Computed values

NaLiCu4Sn2 (P-3m1) by r2SCAN+rVV10 => volumetric mass density 5.89 g cm⁻³, energy above the convex hull of competing phases 113 meV/atom, cohesive energy (E_coh) 3.34 eV/atom, DOS at the Fermi level 0.30 per eV per atom
Nb4SiC3 MAX phase by DFT-r2SCAN => volumetric mass density 7.19 g cm⁻³, energy above the convex hull of competing phases 57 meV/atom, cohesive energy (E_coh) 7.27 eV/atom, DOS at the Fermi level 0.45 per eV per atom
AlPdSc (Pnma) by DFT-r2SCAN => volumetric mass density 5.62 g cm⁻³, cohesive energy (E_coh) 4.80 eV/atom, DOS at the Fermi level 0.446 per eV per atom
CdLaCsTe3 (Cmcm) by DFT-r2SCAN => volumetric mass density 5.17 g cm⁻³, energy above the convex hull of competing phases -22 meV/atom, cohesive energy (E_coh) 3.47 eV/atom; vs lab value: density 5.404 g/cm³ (orthorhombic, calculated from X-ray cell)
MnFe3SiSe2Cl2 (P3m1) by DFT-r2SCAN => volumetric mass density 4.36 g cm⁻³, energy above the convex hull of competing phases 108 meV/atom, cohesive energy (E_coh) 3.96 eV/atom, DOS at the Fermi level 0.26 per eV per atom
MoTaRa2O6 (Fm-3m) by r2SCAN+U => volumetric mass density 9.50 g cm⁻³, energy above the convex hull of competing phases -76 meV/atom
AgZr2H3 (P4/mmm) by DFT-r2SCAN => volumetric mass density 6.98 g cm⁻³, energy above the convex hull of competing phases 27 meV/atom, cohesive energy (E_coh) 4.01 eV/atom, DOS at the Fermi level 0.34 per eV per atom
CuLi3F6 (R-3) by r2SCAN+U => volumetric mass density 3.30 g cm⁻³, energy above the convex hull of competing phases 8 meV/atom
Zn11Ir2 (I-43m) by DFT-r2SCAN => volumetric mass density 9.99 g cm⁻³, energy above the convex hull of competing phases -12 meV/atom, cohesive energy (E_coh) 2.57 eV/atom, DOS at the Fermi level 0.29 per eV per atom
Ho2ZnS2O14Te2 (P-1) by DFT-r2SCAN => volumetric mass density 5.52 g cm⁻³, energy above the convex hull of competing phases -18 meV/atom
Mo3Nb2O14 (Cm) by r2SCAN+rVV10 => volumetric mass density 4.61 g cm⁻³, energy above the convex hull of competing phases 29 meV/atom, cohesive energy (E_coh) 6.13 eV/atom
gallium(II) telluride (P6_3/mmc) by DFT-r2SCAN => volumetric mass density 5.13 g cm⁻³, cohesive energy (E_coh) 2.99 eV/atom; vs lab value: GaTe (monoclinic, C2/m): density 5.44 g/cm³
V2Si2O8(OH)2·H2O (P2_12_12) by r2SCAN+U+rVV10 => volumetric mass density 2.82 g cm⁻³, energy above the convex hull of competing phases 38 meV/atom
Ga3AsSe3 (Pmm2) by r2SCAN+rVV10 => volumetric mass density 5.12 g cm⁻³, energy above the convex hull of competing phases 9 meV/atom, cohesive energy (E_coh) 3.51 eV/atom
HfMgS2 (P6_3/mmc) by DFT-r2SCAN => volumetric mass density 6.46 g cm⁻³, energy above the convex hull of competing phases 150 meV/atom, cohesive energy (E_coh) 5.03 eV/atom
Pb2Zr5B8 (P-3m1) by DFT-r2SCAN => volumetric mass density 7.88 g cm⁻³, energy above the convex hull of competing phases 54 meV/atom, cohesive energy (E_coh) 6.42 eV/atom, DOS at the Fermi level 0.26 per eV per atom
ErCuOS (R-3m) by DFT-r2SCAN => volumetric mass density 7.74 g cm⁻³, energy above the convex hull of competing phases 24 meV/atom
PbSr6GeO2 (Cmcm) by DFT-r2SCAN => volumetric mass density 5.22 g cm⁻³, energy above the convex hull of competing phases 9 meV/atom, cohesive energy (E_coh) 3.93 eV/atom
ScAl4N5 (R3m) by DFT-r2SCAN => volumetric mass density 3.44 g cm⁻³, energy above the convex hull of competing phases 83 meV/atom, cohesive energy (E_coh) 5.90 eV/atom
BaPb2O3 (P-3) by vdW-DF-cx => volumetric mass density 6.90 g cm⁻³, energy above the convex hull of competing phases 52 meV/atom
AcAs (Fm-3m) by DFT-r2SCAN => volumetric mass density 7.50 g cm⁻³, energy above the convex hull of competing phases -452 meV/atom, cohesive energy (E_coh) 4.98 eV/atom
W2BiSe3SBr2Cl (P-1) by DFT-r2SCAN => volumetric mass density 6.53 g cm⁻³, energy above the convex hull of competing phases 24 meV/atom, cohesive energy (E_coh) 4.04 eV/atom
orthorhombic InS (Pnnm) by r2SCAN+rVV10 => volumetric mass density 5.13 g cm⁻³, energy above the convex hull of competing phases -35 meV/atom, cohesive energy (E_coh) 3.55 eV/atom; vs lab value: density 5.18 g/cm³
Ti5CN3 (R3) by DFT-PBEsol => volumetric mass density 5.19 g cm⁻³, energy above the convex hull of competing phases 34 meV/atom, DOS at the Fermi level 0.45 per eV per atom
Bi4Sr3O13 (R3m) by vdW-DF-cx => volumetric mass density 6.53 g cm⁻³, energy above the convex hull of competing phases 135 meV/atom, DOS at the Fermi level 0.25 per eV per atom
Bi2Mg6O9 (Aem2) by r2SCAN+U => volumetric mass density 5.94 g cm⁻³, energy above the convex hull of competing phases 49 meV/atom
GaLa3C (Pnma) by DFT-r2SCAN => volumetric mass density 6.02 g cm⁻³, cohesive energy (E_coh) 4.86 eV/atom, DOS at the Fermi level 0.173 per eV per atom
Al2CeN3 (Cmc2_1) by DFT-r2SCAN => volumetric mass density 5.02 g cm⁻³, energy above the convex hull of competing phases 102 meV/atom, cohesive energy (E_coh) 5.81 eV/atom
Ta7HfYb2NaC9 (R3m), NM calculation by DFT-r2SCAN => volumetric mass density 11.92 g cm⁻³, cohesive energy (E_coh) 7.40 eV/atom, DOS at the Fermi level 0.375 per eV per atom
Al2BeBa2Si3O12 (R3) by DFT-r2SCAN => volumetric mass density 3.54 g cm⁻³, energy above the convex hull of competing phases 66 meV/atom, cohesive energy (E_coh) 6.32 eV/atom
Mo6La2S9 (P-1) by DFT-r2SCAN => volumetric mass density 5.43 g cm⁻³, energy above the convex hull of competing phases 5 meV/atom, cohesive energy (E_coh) 5.32 eV/atom
BeAl15Hf7O40As (P1) by r2SCAN0 => volumetric mass density 5.68 g cm⁻³, energy above the convex hull of competing phases 121 meV/atom